Calculated properties

| formula | space group | case | method | density of states N(E) averaged over approximately EF ± 0.2 eV [states/eV per atom] |
|---|---|---|---|---|
| V5Ru6Zn(010) | Cmmm, no. 65 | 12.6 Å thick layer | r²SCAN+SOC | 0.814 |